First-principles data

1. In_(Ge,Si) at the PtSi(110)/Si0.5Ge0.5(111) interface, at a coverage of 0.63 × 10¹⁴ atoms cm⁻²: r²SCAN (remark: the Fermi level reaches a band edge; an idealized interface; this method failed its lab check) ΔΦBn (doped − undoped) -0.01 eV